DFT results

ωB97M-V//ωB97X-D3(BJ) predicts that gaseous GeCl2(NMe3) (name: dichloro(trimethylamine)germanium) has a Ge 4p share of the extra electron's orbital in the fragmented anion of 85 %, a Cl 3p share of the extra electron's orbital in the fragmented anion of 12 % and a root-mean-square radius of the extra electron's orbital in the fragmented anion of 1.9 Å.
ωB97M-V//ωB97X-D3(BJ) gives gaseous GeMe3(O2CH) (name: (formato)trimethylgermane) (remark: the ion is at best metastable) a Ge 4p share of the extra electron's orbital in the fragmented anion of 66 %, a C 2p share of the extra electron's orbital in the fragmented anion of 11 %, a H 1s share of the extra electron's orbital in the fragmented anion of 9 %, a Ge 4s share of the extra electron's orbital in the fragmented anion of 9 % and a root-mean-square radius of the extra electron's orbital in the fragmented anion of 1.9 Å.